Computed values

Compound & Symmetry & System & Functional & Substitution energy [eV] \\
\hline
NbMoAlC & P6$_{3}$mc & substitutional chromium impurity at the molybdenum site, 1 of 8 replaced & DFT (PBEsol) & 0.29 \\